Sb2S7 [P-1, #2], (001) in-plane biaxial strain of -2% | PBEsol+D3(BJ) | calculated band gap: 0.96 eV
FeRu7 [Fm-3m, #225], cell parameters taken from TiRu7 | SOGGA | calculated band gap: 0.00 eV
Mg3Hg3Se5Te [P3m1] | hybrid DFT (HSE06) | calculated band gap: 0.33 eV
TiFeGe [P63/mmc, #194] | PBEsol+SOC | calculated band gap: 0.00 eV
BiGaO3 [R-3c, #167] | DD-RSH-CAM | calculated band gap: 3.92 eV
SrAs [C2/m, #12] | hybrid DFT (HSE06) | calculated band gap: 0.00 eV
Nb2O5 [C2/m] | DD-r2SCANH | calculated band gap: 5.10 eV [measured: Nb2O5 (phase not stated): band gap 3.49 eV]
MgIrRhAl [F-43m, #216], under biaxial strain of +3% in the (001) plane, other dimensions fixed | SOGGA | calculated band gap: 0.00 eV
Ba2Ag2Zn4GaPb [C2, #5] | WC | calculated band gap: 0.00 eV
Ta2MnS2Se4 [P3m1, #156], spin-polarized, FM | hybrid DFT (HSE06) | calculated band gap: 0.00 eV
Ti8FeCo3In4 [P1], at 4 GPa | r2SCAN+rVV10 | calculated band gap: 0.00 eV
NiWO4 [P2/c], +4.5% uniaxial strain along [010], other dimensions held | hybrid DFT (HSE06) (remark: doubtful: two programs disagree under PBEsol) | calculated band gap: 3.67 eV [measured: unstrained NiWO4 (wolframite, P2/c): band gap 2.97 eV]
Li2RaGeSe4 [I-42m, #121], -2.4% uniaxial deformation along [100] | DD-r2SCANH | calculated band gap: 2.94 eV
ordered Mg0.25Hg0.75S [C2/m, #12] | SCAN0 | calculated band gap: 2.08 eV
C13H12N2O2 [P-1, #2] | DFT (LDA) | calculated band gap: 2.14 eV
Cu2GaAlSe4 [Aem2], +3.6% biaxial strain in the (001) plane, other dimensions held | hybrid DFT (HSE06) | calculated band gap: 0.65 eV [measured: unstrained CuAl0.5Ga0.5Se2 (alloy): band gap 2.21 eV (single crystal, 10 K, from A exciton series, wavelength-modulated reflectivity)]
C18H12N2Se2 [P-1, #2] | HSE06+D3(BJ) (remark: doubtful: it relaxed to a cell whose proportions differ from the given one's by over 8%) | calculated band gap: 0.58 eV
Ga4B3P7 [Imm2], on the lattice of Al4B3P7 | hybrid DFT (HSE06) | calculated band gap: 1.34 eV
Sc2ZrPd [P4/mmm, #123], (001) in-plane biaxial strain of +0.5% | DFT-PBEsol | calculated band gap: 0.00 eV
Cd6S2Se3Te [Cm] | PBE0-1/3 | calculated band gap: 2.45 eV
HgTl2PbBr4 [C2/m, #12], (100) in-plane biaxial strain of -0.5% | hybrid DFT (HSE06) | calculated band gap: 2.39 eV
C3I3N3 [R-3c, #167], at a pressure of 1.5 GPa | optB88-vdW | calculated band gap: 2.37 eV
Ga2Al4P3As3 [Pm, #6], (001) in-plane biaxial strain of -1.5% | PBEsol+D3(BJ) | calculated band gap: 1.06 eV
ordered Hf0.5Ti0.5MoO5 [P-1, #2], +0.8% uniaxial deformation along [001] | hybrid DFT (HSE06) | calculated band gap: 3.81 eV
MoCu [Pnma, #62] | DFT (LDA) | calculated band gap: 0.00 eV
Pt2NiCo3 [C2/m] | hybrid DFT (HSE06) | calculated band gap: 0.00 eV
Ba2In7Sn [P-4m2, #115] | PBEsol+D3(BJ) | calculated band gap: 0.00 eV
Rh7Ag [Fm-3m] | BLYP | calculated band gap: 0.00 eV
ordered SnSe0.5Te0.5 [Pmn21, #31] | GW (G0W0@r2SCAN) | calculated band gap: 0.77 eV
BeSe [P63/mmc], at 4 GPa | evGW0@r2SCAN | calculated band gap: 1.07 eV [measured: BeSe (F-43m) at ambient pressure: band gap 4.0 eV]
hexagonal Sb2Te, -3% uniaxial deformation along [11-20] | HSE06+D3(BJ) | calculated band gap: 0.00 eV
RbAlP [C2/m], +1.6% uniaxial strain along [010] | TASK | calculated band gap: 1.41 eV